Computed values

[Boltzmann equation in r²SCAN, with Te's mass set to 32.1] Ag2CdGeTe4 (Pc), temperature: 300, mass of: Te, mass: 32.1: coherence fraction κ_C/(κ_P + κ_C) at room temperature from r2SCAN BTE calculations with one element's mass modified = 9.48 %, 4-phonon to total scattering rate ratio τ_4ph⁻¹/τ_tot⁻¹ for heat-carrying modes with one element's mass rescaled (phonon BTE, r2SCAN, 300 K) = 23.5 %, phonon mean free path at 50% cumulative lattice thermal conductivity at room temperature (BTE, r2SCAN, one element's mass changed) = 94.6 nm, lattice thermal conductivity along the a axis at room temperature from the Boltzmann transport equation in r2SCAN with the atomic mass of one element changed = 0.96 W/(m K), r2SCAN lattice thermal conductivity κ_lat in the b direction at room temperature from the Boltzmann transport equation with one element's mass altered = 0.86 W/(m K), κ_L along c at room temperature (r2SCAN BTE, mass of one atomic species changed) = 0.95 W/(m K)
[HSE06 hybrid DFT] Cu2MgSiTe4 (I-42m, No. 121): computed direct band gap = 1.67 eV, crystal density = 5.11 g/cm3, energy above the convex hull of competing phases = -2 meV/atom
[r2SCAN meta-GGA] ZrNi4P2 (211) (P42/mnm, No. 136), no spin: specific surface energy = 1.85 J m⁻²
[r²SCAN+rVV10] Cu2ZnSiSeS3 (Cm): formation enthalpy = -0.62 eV/atom
[r²SCAN+rVV10] Cd2GeSiAs4 (I-4, No. 82): G = 32 GPa, E = 84 GPa
[r2SCAN meta-GGA] Y3AlN (110) (Pm-3m, No. 221): work function = 2.63 eV
[r²SCAN+U] ErVO4 (I41/amd, No. 141), temperature: 300: largest eigenvalue of κ_lat (r2SCAN+U, phonon BTE, T = 300 K) = 8.84 W/(m K), average lattice thermal conductivity of the isotopically pure crystal at room temperature (BTE, r2SCAN+U) = 7.84 W/(m K), four-phonon contribution to the total scattering rate of heat-carrying phonons at room temperature (BTE, r2SCAN+U) = 6.0 %, thermal-conductivity-weighted median phonon mean free path Λ_50 at room temperature (Boltzmann transport, r2SCAN with Hubbard U) = 31.6 nm, BTE-calculated LTC along the a axis at room temperature using r2SCAN+U = 7.31 W/(m K), r2SCAN+U phonon thermal conductivity in the b direction at room temperature from the Boltzmann transport equation = 7.31 W/(m K)
[r²SCAN+rVV10] ZnAlPS (010) (Pmm2, No. 25): specific surface energy = 1.06 J m⁻²
[r2SCAN meta-GGA] PbPr2Se4 (I-42d), (100) surface (remark: 4f levels left out): ionisation energy = 5.07 eV
[r2SCAN meta-GGA] Ba4In2N (I41/amd, No. 141): spin polarization of the current (negative for minority spin) = -51 %, minimum plasma energy ħω_p over all directions = 0.71 eV, intraband plasma frequency maximised over crystal directions = 1.89 eV, ρ_0λ = 51.8 10⁻¹⁶ Ω m², resistivity × electron MFP, best axis = 37.3 10⁻¹⁶ Ω m², worst-axis ρλ product = 231.1 10⁻¹⁶ Ω m²
[HSE06 hybrid DFT] Na3AgS2 (R-3c, No. 167): computed bandgap = 3.16 eV
[the RPA on the rivals' mixture (on r²SCAN's orbitals)] MgZn3Se4 (I-42m, No. 121): RPA energy relative to competing phases = 7 meV/atom
[r2SCAN meta-GGA] Hf3C2S (P63/mmc): incompressibility = 199 GPa
[r²SCAN+U] CuMg2V2O8 (P21/c, No. 14): computed E_P at the smallest direct gap = 0.00 eV, computed energy of the absorption threshold above the fundamental gap = 0.33 eV, birefringence Δn at 589 nm = 0.173, refractive index at 589 nm = 2.35
[HSE06 hybrid DFT] orthorhombic CrVO4 (Cmcm, No. 63) (remark: without scattering by spins): HSE06 lattice thermal conductivity in the a direction at room temperature from the phonon BTE = 29.96 W/(m K), b-axis lattice thermal conductivity at room temperature (HSE06, phonon BTE) = 26.73 W/(m K), lattice thermal conductivity along the c axis at room temperature (BTE, HSE06) = 28.37 W/(m K), HSE06-BTE average κ_lat at room temperature with no isotope scattering = 28.50 W/(m K), lattice thermal conductivity along the most conductive direction at room temperature from the Boltzmann transport equation with HSE06 = 29.96 W/(m K)
[G0W0 from r²SCAN] 3R-ZrCl2 (R3m): G0W0 onset of fast impact ionisation for electrons = 4.12 eV, computed G₀W₀ bandgap E_g entering the impact ionisation rates = 1.51 eV, onset energy of fast impact ionization for holes (G0W0) = 6.2 eV, electron lifetime τ(E_c + 15 eV) from G_0W_0 = 0.51 fs